Calculated properties

Within HSE06+D3, of the electrons alone, at long wavelengths, 2H-stannic sulfide (P-3m1) is found to have a double refraction of 0.388 and a refractive index (RI) of 2.606. When SnS2 (P-3m1) is measured, the size of the birefringence is 0.69 (CdI2 type, single crystal, at 690 nm) and the refractive index is 2.16 (at 589 nm, least principal value). Within r2SCANh, of the electrons alone, at long wavelengths, orthorhombic AlCdSbTe (Pca2<sub>1</sub>) is found to have a double refraction of 0.030 and a refractive index (RI) of 2.870. Within r2SCAN0, of the electrons alone, at long wavelengths, monoclinic aluminum orthotantalate (C2/m) is found to have a double refraction of 0.069 and a refractive index (RI) of 1.838. Within r2SCANh, of the electrons alone, at long wavelengths, tetragonal spinel lithium zinc niobate is found to have a double refraction of 0.038 and a refractive index (RI) of 2.000. monoclinic Sr<sub>3</sub>Ge<sub>2</sub>Sb<sub>4</sub> (P2<sub>1</sub>/c) was studied in r2SCAN, of the electrons alone, at long wavelengths, where its double refraction equals 0.288 and its refractive index (RI) equals 3.444. orthorhombic GaY<sub>3</sub>O<sub>6</sub> (Cmc2<sub>1</sub>) was studied in PBE0, of the electrons alone, at long wavelengths, where its double refraction equals 0.036 and its refractive index (RI) equals 1.907. tetragonal HgMgSe<sub>2</sub> (I-42d) was studied in r2SCANh, of the electrons alone, at long wavelengths, where its double refraction equals 0.020 and its refractive index (RI) equals 2.476. monoclinic KSbS<sub>2</sub> (C2/c) was studied in r2SCAN, of the electrons alone, at long wavelengths, where its double refraction equals 0.707 and its refractive index (RI) equals 2.305. Within r2SCANh, of the electrons alone, at long wavelengths, orthorhombic AlInZnO<sub>4</sub> (Cmcm) is found to have a double refraction of 0.032 and a refractive index (RI) of 1.875. orthorhombic sodium metatantalate (Pnma) was studied in HSE06, of the electrons alone, at long wavelengths, where its double refraction equals 0.010 and its refractive index (RI) equals 2.091. orthorhombic MnCu<sub>2</sub>SiS<sub>4</sub> (Pmn2<sub>1</sub>) was studied in PBEsol+U, on the structure from r2SCAN, of the electrons alone, at long wavelengths, where its double refraction equals 0.099 and its refractive index (RI) equals 2.720. GdInO3 (Pnma) was studied in HSE06, on the structure from r2SCAN, of the electrons alone, at long wavelengths, where its double refraction equals 0.044 and its refractive index (RI) equals 2.038. monoclinic Mo<sub>2</sub>Sr<sub>3</sub>O<sub>9</sub> (C2/c) was studied in HSE06, of the electrons alone, at long wavelengths, where its double refraction equals 0.109 and its refractive index (RI) equals 2.014. Within r2SCANh, of the electrons alone, at long wavelengths, monoclinic Cu<sub>2</sub>SiSe<sub>3</sub> (Cc) is found to have a double refraction of 0.136 and a refractive index (RI) of 2.923. Within r2SCANh, of the electrons alone, at long wavelengths, Ba3Ga3NbSi2O14 (P321) is found to have a double refraction of 0.049 and a refractive index (RI) of 1.807. monoclinic Sn<sub>2</sub>Mg<sub>2</sub>AsP<sub>3</sub> (C2) was studied in r2SCAN, of the electrons alone, at long wavelengths, where its double refraction equals 0.108 and its refractive index (RI) equals 2.914.